Simulation summary

1. amorphous InGaO_x (In/Ga = 1/1), In atom (with a share of the trapped electrons; neighbours O at 2.11, 2.16, 2.19 and 2.44 Å; nearest metal Ga at 2.57 Å; 1.87 Å from the defect) at an O vacancy with one H 2.4 Å away (charge -1; as H on metal; the missing O was bonded to 1 In and 2 Ga; the metals nearest to the vacant site are Ga at 1.3 Å, In at 1.9 Å, Ga at 2.2 Å, Ga at 3.6 Å and In at 3.6 Å): DFT (r2SCAN) (remark: a learned potential made the glass; metals trap two of the electrons, and in HSE06 such forms are almost never as stable as charge +1) n_s(defect) − n_s(no defect) within the same atom's sphere 0.14
2. S at the bcc W Σ5 (310)[001] symmetric tilt GB, one solute per 0.79 nm² of boundary area: DFT (r2SCAN) (remark: not checked against measurements) E(solute at its most stable site on either fracture surface) − E(solute on a substitutional site in bulk W) -6.22 eV
3. Co diffusion along the coincidence interface of Cu(111) with C-terminated 3C-SiC(-1-1-1), 13:9 heterointerface supercell, azimuthal angle 13.9°, misfit strain of -1.4% and -1.4% accommodated in SiC: DFT (r2SCAN) (remark: this method missed its lab check; an idealized interface) ΔE for moving the solute from its most stable bulk Cu site to the segregation site (negative = downhill) -0.21 eV
4. a Si dangling bond (backed by two Si and one O) with added Cl near the interface of SiO2 on Si(001), 1.3 Å into the Si from interface 1: HISS (remark: one site in one model; shallow levels aren't counted; a lower structure may be missing) stable defect charge state q from VBM to CBM of Si 0.00 e
5. fluorinated α-Al2O3(0001), with 15.3 F per nm², reaction Al* + 3 F* + 3 CH3COOH(g) → Al vacancy + Al(CH3COO)3(g) + 3 HF(g) at a top Al atom (originally bonded to 3 O and 3 F), 1.37 nm² cell: ωB97M-V//r2SCAN+rVV10 (remark: r2SCAN+rVV10 missed its lab check on which materials etch) energy of the overall reaction per atom removed 4.24 eV
6. Al(N(CH3)2)(Me-amd) adsorbed on Al/Cu-terminated θ-CuAl2(101), Me-amd: N,N'-dimethylacetamidinate: rev-vdW-DF2 q_Bader(ads) 0.43 e, work function shift on adsorption at 1 adsorbate per 1.88 nm² -1.09 eV, top harmonic vibrational frequency of the adsorbed species 3055 cm-1
7. gas-phase silylation Cu(iPr-amd) + Si2Cl6 → Cu(SiCl3) + SiCl3N(C(CH3)(NCH(CH3)2))(CH(CH3)2), iPr-amd: N,N'-diisopropylacetamidinate: ωB97M-V//ωB97X-D3(BJ) quantum tunnelling correction factor at 100 °C from the Eckart model for the highest transition state 1, quantum tunnelling correction factor at 200 °C from the Eckart model for the highest transition state 1, quantum tunnelling correction factor at 300 °C from the Eckart model for the highest transition state 1, quantum tunnelling correction factor at 400 °C from the Eckart model for the highest transition state 1
8. LiF(100) facet, reaction Li(THF)* + F* → Li vacancy + LiF(THF)(g) at a top Li atom (originally bonded to 5 F), surface unit cell of 1.18 nm²: HSE06-D3(BJ)//r2SCAN+rVV10 (remark: not checked against measurements) etch product desorption energy 3.98 eV
9. an extra Be atom in amorphous Ru70Ta30, relaxed from the largest voids, mean over sites: RPBE on r2SCAN geometries (remark: not checked against measurements; a learned potential made the glass; some hops end in hardly any well) saddle-point solution energy of the lowest-barrier hop vs. bulk Be 0.65 eV
10. bare tetragonal SrTiO3(001), SrO-ended, etch step CH2F2(g) → CH2F (on 1 O and 1 Sr) + F (on 2 Sr), with the surface's Ti-O and Sr-O parted (CH2F2 breaking its C-F bond), 1.21 nm² cell: HSE06-D3(BJ)//r2SCAN+rVV10 (remark: not checked against measurements) pre-reaction adsorption energy, negative for a bound state -0.54 eV, energy of the product relative to the separated reactants -2.33 eV
11. amorphous As2Se3 with one added Mo atom, total charge +5, E_F halfway between the band edges, sample mean over cells with the metal at each cell's lowest-energy site: r2SCAN+rVV10 on r2SCAN geometries (remark: not checked against measurements; a learned potential made the glass; the guest binds to a flaw of the glass in some cells) insertion energy relative to bulk Mo 3.70 eV, solution energy referenced to the isolated Mo atom -2.28 eV
12. As vacancy near the Al2O3/GaAs(001) interface with As termination, 6.5 Å into the GaAs from interface 1, the upper As-terminated (001) face of GaAs against Al2O3, at a site bonded to 4 Ga: HISS (remark: one site in one model; a metastable level in HSE06; the same calculation in HSE06 missed its lab check) thermodynamic charge transition level ε(+3/+2) referenced to the GaAs valence band maximum 0.24 eV, thermodynamic charge transition level ε(+1/0) referenced to the GaAs valence band maximum 1.00 eV
13. wurtzite gallium nitride, Fe atom occupying a Ga lattice site complexed with a Zn atom occupying a Ga lattice site, charge -1, spin 5/2, about Cs symmetry, nucleus: Ga with 4 N at 1.91 to 1.96 Å, 3.19 Å from the atom with the most spin, mean of 2 alike: hybrid DFT (HSE06) (remark: the isotropic part lacks core polarization) ⁶⁹Ga principal hyperfine coupling constant (smallest in magnitude) 4.64 MHz, intermediate-magnitude principal value of the ⁶⁹Ga hyperfine tensor 5.44 MHz, ⁶⁹Ga A-tensor eigenvalue of largest magnitude 7.64 MHz
14. La-substituted R3m InGaZnO4 (Ga-site fraction 6.25%, dopant density 7.7×10²⁰ cm⁻³), crystal with Ga and Zn in separate layers, periodic neutral dopants, undoped r2SCAN lattice, site symmetry 3m: DFT (r2SCAN) (remark: not checked against measurements) mean bond distance between the lanthanum atom and its first neighbours 2.262 Å, shortest nearest-neighbour bond length at the lanthanum atom 2.237 Å, longest first-neighbour distance around the lanthanum atom 2.313 Å, La off-center displacement 0.09 Å, average distance from the original host atom to its nearest neighbors before substitution 1.932 Å
15. hydrogen loss from adsorbed SiHI (SiHI* → SiI* + H*) on the Mo/Si-terminated (110) slab of tetragonal MoSi2: rev-vdW-DF2 (remark: not checked against measurements) energy change of the surface reaction, each species adsorbed on its own -0.14 eV
16. low-cristobalite SiO2(101) (single-silanol coverage: 4.9 nm⁻²), band of the Mo-N stretch of NH2 bonded to Mo (mixed with the motion of the slab's own bonds; one mode per cell) at the reacting site after the step O-MoOCl3* + NH3 → O-MoOCl2(NH2)* + HCl (earlier: MoOCl4 binds at O-H and loses Cl as HCl), 1.6 nm² supercell: r2SCAN+rVV10 (remark: the product may have lower forms; less sure, as it couples to atoms that were held) contribution of the assigned motion to the band 61 %
17. amorphous Al2O3 on amorphous InGaZn4O7, In atom (bonded to 5 O at 2.06 to 2.19 Å; 2.3 Å from the defect's centre; 2.1 Å into the amorphous InGaZn4O7 from the interface) at an O vacancy (charge 0; 1.4 Å into the amorphous InGaZn4O7 from the interface) in a stack: HSE06 ΔSCF (remark: atoms' shifts narrowly missed their lab check; one small model of the interface) indium 3d binding energy minus its average over the interior of the amorphous InGaZn4O7 lacking the defect -0.22 eV
18. zincblende aluminum phosphide, Bi atom occupying a P lattice site, growth conditions Δμ_Bi = 0 eV and Δμ_P = 0 eV, measured from the elemental solids or gases: r2SCAN with HSE06 band edges + a polaron self-interaction correction (remark: not checked against measurements) formation energy at the VBM for charge state +1 1.90 eV
19. N diffusion along the Σ9 (114)[1-10] symmetric tilt grain boundary in bcc Ta: DFT (r2SCAN) (remark: this method missed its lab check) ΔE for moving the solute from its most stable bulk Ta site to the segregation site (negative = downhill) -0.50 eV
20. post-reactive complex in the gas-phase reaction of Ta(CH3O)4(OH) with H2O to give Ta(CH3O)3(OH)2 and CH3OH, spin multiplicity 1: ωB97X-D3(BJ) H-O internuclear distance for the bond formed in going from reactants to products 0.97 Å, H-O Mayer bond order (bond formed by the reaction) 0.91
21. β-ZrF4 (100) facet, ligand transfer F* + SiHCl(CH3)2 → H* + SiFCl(CH3)2, which hands H to a top Zr atom (originally bonded to 6 F), surface unit cell of 1.54 nm²: r2SCAN+rVV10 (remark: not checked against measurements) pre-reaction adsorption energy, negative for a bound state -0.70 eV, overall reaction energy, separated reactants to separated products 1.00 eV, energy of the adsorbed product state with respect to the separated reactants -0.14 eV, E_des of the gaseous product 1.14 eV
22. amorphous InZnO_x (In/Zn = 1/1), O atom (neighbours Zn at 1.91 Å (which has 4 O), In at 2.12 Å (5 O), In at 2.13 Å (6 O), In at 2.52 Å (4 O); 3.52 Å from the defect) at an O vacancy holding one H (charge -1; as H on metal; the missing O was bonded to 3 In; nearest metals In at 2.1 Å, In at 2.2 Å, In at 2.3 Å, Zn at 3.1 Å and Zn at 3.2 Å): LAK ΔSCF on r2SCAN geometries (remark: not checked against measurements; a learned potential made the glass; it may ionize in a larger cell; metals trap two of the electrons, and in HSE06 such forms are almost never as stable as charge +1; without the cell's charged background, about 0.2 eV higher per unit of positive charge) ΔBE(O 1s) relative to the O mean in the defect-free film -0.35 eV
23. ScF3(100) surface at a six-coordinate site, ligand transfer F* + SiCl2(CH3)2 → Cl* + SiFCl(CH3)2, which hands Cl to a top Sc atom (originally bonded to 6 F), surface unit cell of 1.62 nm²: HSE06-D3(BJ)//r2SCAN+rVV10 (remark: r2SCAN+rVV10 missed its lab check on barriers; a lower path may exist; other bonds change too; the barrier may be largely the molecule's release from another site; the saddle covers only part of the step) ΔE‡ relative to the adsorbed state 0.45 eV, E_TS relative to the separated reactants -0.53 eV, E_a,rev (from the adsorbed products) 0.74 eV
24. molybdenum phosphide (P-6m2), nitrogen trapped by the phosphorus vacancy, N neighboring 6 Mo, incl. P vacancy formation, μ_N from NH3 with H2 as product, μ_P from pure P: DFT (r2SCAN) (remark: not checked against measurements) heat of solution without zero-point correction 3.15 eV, dissolution energy including zero-point vibrational energy 2.68 eV
25. amorphous InZnO_x (In/Zn = 1/3), Zn atom (bonded to 4 O at 1.93 to 2.14 Å), non-defective cell, melt-quench realization 7: LAK on r2SCAN geometries (remark: such values missed their lab check; a learned potential made the glass) C_Q (e²qQ/h) of ⁶⁷Zn 20.9 MHz
26. half-SH, half-H terminated Ge(100)-(2×1) surface (one of each per dimer, every SH on the same side of the row), etch step (*Ge)2(*GeH)Ge(SH) + H2O(g) → (*Ge)2Ge(OH)(SH) + *GeH2 (H2O breaking the Ge-Ge dimer bond), one Ge atom whose starting neighbours are S at 2.26, Ge at 2.45, Ge at 2.46 and Ge at 2.50 Å, A = 1.28 nm²: transition-state theory on rev-vdW-DF2//r2SCAN+rVV10 (remark: r2SCAN+rVV10 missed its lab check on barriers) log10(rate/s⁻¹) per free site, from the gas at 1 Torr and 25 °C -11.8, log10(rate/s⁻¹) per free site, from the gas at 1 Torr and 250 °C -5.9, log10(rate/s⁻¹) per free site, from the gas at 1 Torr and 600 °C -2.7, log10 of the unimolecular rate constant in s⁻¹ at 25 °C, adsorbed state to transition state -7.1, log10 of the unimolecular rate constant in s⁻¹ at 250 °C, adsorbed state to transition state 0.9, log10 of the unimolecular rate constant in s⁻¹ at 600 °C, adsorbed state to transition state 5.2
27. the reaction SiH3Br* → SiH3* + Br* on Si/Ti-terminated C54-TiSi2(131) (axes a < b < c): rev-vdW-DF2 (remark: the saddle has no imaginary mode on a rigid slab; it probably has a faster way to split; the saddle is mainly another motion than the bond's breaking) TS Si···Br distance (bond cleavage) 3.15 Å, net charge on the adsorbate at the saddle point (Bader partitioning) -0.96 e, ZPE correction to the forward barrier -0.05 eV
28. amorphous HfO2 on monolayer MoS2, S vacancy (charge -2; spin moment 2 μB; 1.5 Å into the monolayer MoS2 from the interface; nearest its centre are Mo at 2.3 Å, Mo at 2.4 Å and Mo at 2.5 Å) in a stack: PBEsol on HSE06+D3(BJ) geometries (remark: atoms' shifts narrowly missed their lab check; one small model of the interface) Mo 3d ΔBE due to the defect (initial state, single atom, r = 4.1 Å from the defect centre) -0.59 eV, O 1s ΔBE due to the defect (initial state, single atom, r = 4.3 Å from the defect centre) -0.08 eV
29. amorphous multicomponent oxide with In, Ga and Zn cations in a mole ratio of 3:1:2, O atom (bonded to 1 In and 4 Zn; 2.88 Å from the defect) at an O vacancy holding two H (charge 0; as two H on metals; the missing O was bonded to 2 In, 1 Ga and 1 Zn; nearest metals In at 2.0 Å, In at 2.2 Å, Ga at 2.3 Å, Zn at 2.8 Å and Ga at 3.3 Å): DFT (r2SCAN) (remark: such values missed their lab check; a learned potential made the glass; includes a lasting rearrangement of the glass) ¹⁷O NMR quadrupolar coupling parameter C_Q 1.19 MHz, quadrupole asymmetry parameter η 0.10
30. surface dissociation step RuO2* + * → RuO* + O* on Al/Ru-terminated RuAl(110): optB88-vdW//rev-vdW-DF2 (remark: this method puts whole depositions too far uphill) energy change of the surface reaction, each species adsorbed on its own -0.14 eV
31. Ca+Mo co-substituted HfO2 with the tetragonal P42/nmc structure (cation-site fractions: 3.12% Ca, 3.12% Mo), fully relaxed, single Hf30CaMoO64 SQS: r2SCAN+rVV10 average QTAIM atomic charge of Ca 1.59 e, average QTAIM atomic charge of Hf 2.74 e, average QTAIM atomic charge of Mo 2.81 e, average QTAIM atomic charge of O -1.35 e
32. 3C-gallium phosphide, Sn atom occupying a P lattice site, charge +1, spin 1, about C3v symmetry, nucleus: P with 4 Ga at 2.34 to 2.36 Å, 3.9 Å from the atom with the most spin, mean of 3 alike: PBEsol on HSE06 geometries (remark: the ground state is unsure; the isotropic part lacks core polarization; in a test radical the isotropic part was over 25% off the all-electron value) isotropic ³¹P hyperfine coupling constant 3.75 MHz, dipolar ³¹P hyperfine coupling T (A∥ = A_iso + 2T) 3.63 MHz